DFT results

At the optB88-vdW//rev-vdW-DF2 level, the reaction NiCp(NO)* → Ni(Cp)* + NO* on Si-terminated NiSi2(111) precovered with 7.8 Cl per nm² (A = 1.15 nm²) (remark: the same calculation in rev-vdW-DF2 missed its lab check on clean surfaces' barriers; the surface itself rearranges; the layer rearranges into a higher form than its reference, and a lower one may exist; only an estimate, as no saddle converged; it binds differently on the clean surface) shows a change in transition-state energy from the clean surface, with both energies relative to the gas of 1.54 eV.

According to optB88-vdW//rev-vdW-DF2, H loss from SiH₃CH₃* to give SiH₂CH₃* and H* on the Si-terminated (110) facet of Mo₃Si already carrying 7.4 Br adatoms per nm² (A = 1.35 nm²) (remark: the same calculation in rev-vdW-DF2 missed its lab check on clean surfaces' barriers; the layer rearranges into a higher form than its reference, and a lower one may exist; it binds differently on the clean surface) has a change in transition-state energy from the clean surface, with both energies relative to the gas of 1.74 eV.

According to rev-vdW-DF2, Cl loss from SiHCl₃* to give SiHCl₂* and Cl* on the Si-terminated (101̄2) facet of NbSi₂ already carrying 5.2 I adatoms per nm² (A = 1.53 nm²) (remark: this method missed its lab check on clean surfaces' barriers; the clean surface's value is doubtful; it binds differently on the clean surface) has a change in transition-state energy from the clean surface, with both energies relative to the gas of 1.40 eV.

According to rev-vdW-DF2, the surface reaction N₂H₄(ads) → 2 NH₂(ads) on Ir(111) with 1.9 preadsorbed Cp ligands per nm² (A = 1.61 nm²) (remark: this method missed its lab check on clean surfaces' barriers; the layer has a lower arrangement that the search missed; the clean surface's cell may differ in width) has a change in transition-state energy from the clean surface, with both energies relative to the gas of 0.48 eV.